{"compound": "gaseous MoFCl⁻", "system": "sextet, anion of: chlorofluoromolybdenum", "method": "ωB97X-D3(BJ)", "harmonic wavenumber (mode 1 of 4 in ascending order) [cm-1]": 79, "harmonic wavenumber (mode 2 of 4 in ascending order) [cm-1]": 81, "harmonic wavenumber (mode 3 of 4 in ascending order) [cm-1]": 284, "harmonic wavenumber (mode 4 of 4 in ascending order) [cm-1]": 474}
{"compound": "alpha-Al2O3", "space_group": "R-3c", "system": "La on Al's site next to interstitial H, charge +1, C1 symmetry, local vibrational mode: the 2nd highest of 2, a bend or wag of H across its bond to O", "method": "RPBE at r2SCAN's lattice", "harmonic wavenumber [cm-1]": 1195}
{"compound": "beta-Si3N4", "system": "C(Si)–V(N) pair, charge +1, Cs symmetry, local vibrational mode: the 2nd highest of 2", "method": "RPBE at r2SCAN's lattice", "harmonic wavenumber [cm-1]": 1216}
{"compound": "monoclinic HfO2", "system": "Zr(Hf)–N(i) pair, charge +1, C1 symmetry, local vibrational mode: the only one", "method": "HSE06 at r2SCAN's lattice", "remark": "its lab check passed, but had no case like this", "harmonic wavenumber [cm-1]": 950}
{"compound": "diamond cubic Si", "system": "O(i)–O(i) pair, charge 0, Cs symmetry, local vibrational mode: the 3rd highest of 4", "method": "RPBE at r2SCAN's lattice", "harmonic wavenumber (64-site cell, one k-point) [cm-1]": 686}
{"compound": "alpha-quartz SiO2", "space_group": "P3221", "system": "Mg on Si's site next to P on Si's site, charge -1, C1 symmetry, local vibrational mode: the highest of 2, mainly a stretch of O-P", "method": "RPBE at r2SCAN's lattice", "remark": "its lab check passed, but had no case like this; may lie within the host's longitudinal optical band", "harmonic wavenumber [cm-1]": 1248}
{"compound": "hydroxylated bixbyite-phase In2O3(111) with 3.4 × 10¹⁴ bridging OH per cm²", "system": "band of the rock of CH3 bonded to Si (mixed with the antisymmetric Si-C stretch of CH3 bonded to Si; the 2nd highest in wavenumber of 3 such; 2 modes per cell) at the reacting site after the step O-H* + SiMe3(NMe2) → O-SiMe3* + HNMe2, cell area 1.8 nm²", "method": "PBEsol", "remark": "such values missed their lab check in r2SCAN+rVV10; the product may have lower forms", "harmonic wavenumber (intensity-weighted mean) [cm-1]": 723}
{"compound": "NH2/H-terminated AlN(10-10) (one NH2 on each surface Al, one H on each surface N)", "system": "band of the N-H stretch of weakly hydrogen-bonded NH bonded to three Al (one mode per cell) at the reacting site after the step N-H* + SiMe3(NMe2) → N-SiMe3* + HNMe2, cell area 0.9 nm²", "method": "r2SCAN+rVV10", "remark": "the product may have lower forms", "harmonic wavenumber [cm-1]": 3382, "harmonic wavenumber with D in place of H [cm-1]": 2468}
{"compound": "4H-SiC", "system": "point defect Si(C), 4H polytype, charge 0, C3v symmetry, local vibrational mode: the 2nd highest of 2, 2-fold degenerate, in a phonon gap", "method": "r2SCAN", "remark": "its lab check passed, but had no case like this", "harmonic wavenumber [cm-1]": 675, "harmonic wavenumber (³⁰Si in place of ²⁸Si at the defect's Si) [cm-1]": 665}
{"compound": "clean Si0.75Ge0.25(001)-2×1", "system": "band of the Si-H stretch of SiH bonded to Ge and two Si (one mode per cell) at the reacting site after the step SiH2Cl2(g) → SiHCl2* + H* (at the two atoms of one dimer (bare Si and bare Si)), cell area 2.4 nm²", "method": "r2SCAN+rVV10", "remark": "the product may have lower forms", "harmonic wavenumber [cm-1]": 2162, "anharmonic wavenumber (Morse estimate) [cm-1]": 2082, "harmonic wavenumber with D in place of H [cm-1]": 1555}
{"compound": "rhombohedral LaAlO3", "space_group": "R-3c", "system": "interstitial H, charge +1, C1 symmetry, local vibrational mode: the 3rd highest of 3, a bend or wag of H across its bond to O", "method": "r2SCAN", "harmonic wavenumber [cm-1]": 1022}
{"compound": "wurtzite GaN", "space_group": "P6_3mc", "system": "H(i)–N(i) pair, charge 0, C1 symmetry, local vibrational mode: the 3rd highest of 8, a bend or wag of H across its bond to N", "method": "RPBE at r2SCAN's lattice", "harmonic wavenumber [cm-1]": 1103}